{"formula": "clean (111) surface of rhodium", "case": "Si atom (bonded to 4 Cl) of intact adsorbed SiCl4, surface coverage 1.01 nm⁻²", "xc": "r2SCAN on r2SCAN+rVV10 geometries", "remark": "at best metastable, as a reacted form is lower", "initial-state Bader charge of Si (no core hole) [e]": 2.88, "Q_Bader of Si (final state, incl. core-hole charge) [e]": 1.98, "Bader electron gain ΔN of the adsorbate in response to core ionization (overestimates the transferred charge)": 0.84}
{"formula": "beta-silicon nitride", "case": "V_N–Ti_Si complex, net charge +1, on the nitrogen lattice site with 3 N–Si bonds of 1.73 Å", "xc": "r2SCAN", "remark": "the vacancy's electrons may be shared out unevenly", "Bader charge of one Si atom 2.2 Å from the defect center [e]": 2.30, "Bader charge of one N atom 2.2 Å from the defect center [e]": -2.01, "Bader charge of one Si atom 2.3 Å from the defect center [e]": 2.35, "average Bader charge of 2 N atoms 2.3 Å from the defect center [e]": -2.00, "Bader charge of one N atom 2.6 Å from the defect center [e]": -2.27, "average Bader charge of 2 N atoms 2.9 Å from the defect center [e]": -2.30}
{"formula": "quartz (silica)", "sg": "P3₂21, No. 154", "case": "Fᵢ–S_O complex, defect charge of +1", "xc": "r2SCAN", "Bader charge of one Si atom 3.1 Å from the defect center [e]": 3.24, "average Bader charge of 2 O atoms 3.3 Å from the defect center [e]": -1.61, "average Bader charge of 3 O atoms 3.4 Å from the defect center [e]": -1.61}
{"formula": "pristine (1̄11) facet of m-HfO₂", "case": "Si atom (in SiH3; bonded to 3 H, and to O of the surface) of reacted Si2H6 (split into SiH3 (on O) and SiH3 (on Hf)), surface coverage 0.76 nm⁻²", "xc": "r2SCAN on r2SCAN+rVV10 geometries", "remark": "other products may be lower", "initial-state Bader charge of Si (no core hole) [e]": 2.78, "Q_Bader of Si (final state, incl. core-hole charge) [e]": 2.16, "Bader electron gain ΔN of the adsorbate in response to core ionization (overestimates the transferred charge)": 0.32}
{"formula": "bare Pnma-NiSi(010) (shortest cell edge along b)", "case": "surface Si atom (bonded to H, 4 Ni and Si, and to Al of the adsorbate; 0.1 Å below the adsorbate-free surface's top heavy atom) beside intact adsorbed AlH3(NMe3), surface coverage 0.89 nm⁻²", "xc": "r2SCAN on r2SCAN+rVV10 geometries", "remark": "the thin slab distorts; the surface is metastable, as it has a lower form; at best metastable, as a reacted form is lower", "initial-state Bader charge of Si (no core hole) [e]": 0.61, "Q_Bader of Si (final state, incl. core-hole charge) [e]": -0.29}
{"formula": "4H-silicon carbide", "sg": "P6₃mc, No. 186", "case": "B_C–As_Si complex, 4H polytype, 0 charge state, at the C site with 4 Si neighbors at 1.89 Å and the Si site with 4 C neighbors at 1.89–1.90 Å", "xc": "r2SCAN", "average Bader charge of 3 Si atoms 2.4 Å from the defect center [e]": 2.58, "average Bader charge of 2 C atoms 2.4 Å from the defect center [e]": -2.28, "Bader charge of one C atom 2.5 Å from the defect center [e]": -2.28, "Bader charge of one Si atom 3.0 Å from the defect center [e]": 2.73, "average Bader charge of 3 Si atoms 3.2 Å from the defect center [e]": 2.73, "average Bader charge of 3 C atoms 3.9 Å from the defect center [e]": -2.73}
{"formula": "Si(100)-(2×1), with one Cl on each dimer atom", "case": "surface Si atom (bonded to Cl and 3 Si; 1.9 Å below the adsorbate-free surface's top heavy atom) beside reacted Zr(NMe2)4 (split into C6H18ClN3Zr (with Cl from the slab, with no bond to the surface) and C2H6N (on Si)), coverage 0.85 per nm²", "xc": "r2SCAN on r2SCAN+rVV10 geometries", "remark": "other products may be lower; less sure, as electrons probably drifted into a level that the hole pulls down", "Q_Bader of Si (final state, incl. core-hole charge) [e]": -0.48}
{"formula": "Ru(0001) with one hcp-bound O atom per four top-layer Ru atoms (2×2 periodicity)", "case": "Si atom (in ISi; bonded to I, and to O and Ru of the surface) of reacted SiI4 (split into ISi (on O and Ru) and 3 × I (on Ru)), surface coverage 0.99 nm⁻²", "xc": "r2SCAN on r2SCAN+rVV10 geometries", "remark": "other products may be lower", "initial-state Bader charge of Si (no core hole) [e]": 1.68, "Q_Bader of Si (final state, incl. core-hole charge) [e]": 0.99, "Bader electron gain ΔN of the adsorbate in response to core ionization (overestimates the transferred charge)": 1.35}
{"formula": "CoSi₂(111) without adsorbates, its outer trilayer consisting of one Co plane between two Si planes", "case": "surface Si atom (bonded to H, 3 Co and 3 Si, and to Si of the adsorbate; 0.1 Å below the adsorbate-free surface's top heavy atom) beside reacted SiH2Cl2 (split into ClH2Si (on Co and Si) and Cl (on Co and Si)), surface coverage 0.91 nm⁻²", "xc": "r2SCAN on r2SCAN+rVV10 geometries", "remark": "other products may be lower", "initial-state Bader charge of Si (no core hole) [e]": 0.91, "Q_Bader of Si (final state, incl. core-hole charge) [e]": -0.16}
{"formula": "Si2N2O", "sg": "Cmc21", "case": "F on O's site next to a vacancy of Si, charge -3, atom: Si with 1 F at 1.58 Å and 3 N at 1.72 to 1.73 Å, 1.6 Å from the defect", "xc": "r2SCAN", "ground-state partial charge on silicon from Bader analysis [e]": 3.13, "change in Si Bader charge relative to the perfect crystal [e]": 0.00}
{"formula": "bare C54-TiSi2(001)", "case": "surface Si atom (bonded to 3 Si and 4 Ti, and to O of the adsorbate; level with the adsorbate-free surface's top heavy atom) beside intact adsorbed CF3COOH, coverage 0.64 per nm²", "xc": "r2SCAN on r2SCAN+rVV10 geometries", "remark": "the thin slab distorts; the surface is metastable, as it has a lower form", "initial-state Bader charge of Si (no core hole) [e]": 0.11, "Q_Bader of Si (final state, incl. core-hole charge) [e]": -0.44}
{"formula": "bare RuAl(110)", "case": "Si atom (bonded to C and 3 Cl) of intact adsorbed SiMeCl3, coverage 1.00 per nm²", "xc": "r2SCAN on r2SCAN+rVV10 geometries", "remark": "at best metastable, as a reacted form is lower", "initial-state Bader charge of Si (no core hole) [e]": 2.82, "Q_Bader of Si (final state, incl. core-hole charge) [e]": 1.87, "Bader electron gain ΔN of the adsorbate in response to core ionization (overestimates the transferred charge)": 0.73}